Computed values

When a Si atom (bonded to 3 O at 1.61 to 1.67 Å and 1 Si at 2.41 Å; 1.5 Å from the defect's centre; 4.2 Å into the amorphous SiO2 from the electrode's outer plane) at an O vacancy (4.1 Å into the amorphous SiO2 from the electrode's outer plane) in a stack of amorphous HfO2/amorphous SiO2 stack sandwiched between TiN(001) electrodes with 1.7 additional oxygen atoms/nm² is calculated with r²SCAN ΔSCF (remark: atoms' shifts narrowly missed their lab check; one small model of the interface; the stack has a lower, rebuilt form; the shift's zero is unsure by a few tenths of an eV; the frozen core made Si's shifts 12% too large in test molecules), the ΔEB(Si 2p) relative to the mean EB 3 to 5.5 Å from the metal in amorphous SiO2 without the defect is -0.19 eV.